Simulation summary

Q: What does HISS give for the N_i-Ti_Hf associate in monoclinic hafnium oxide (P21/c) (total spin moment of 0 μB in the +3 charge state and 1 μB in the +2 charge state, with a metastable structure in the +2 charge state) (remark: it has rearranged away from the named sites; the host also self-traps holes; such barriers missed their lab check, and real ones can be far lower)?
A: The hole capture barrier Eb (classical, CCD, initial charge state q = +2) is 1.26 eV and the Marcus barrier for hole capture in charge state +2 is 1.05 eV.

Task: estimate the r2SCAN result for the La_Zr defect in baddeleyite (zirconia) (overall spin moment 1 μB when the defect charge is 0, 0 μB when it is -1) (remark: the same atoms are lower as another defect; such barriers missed their lab check, and real ones can be far lower).
Answer: Eb,n (classical, CC diagram, q = 0 before capture) 1.06 eV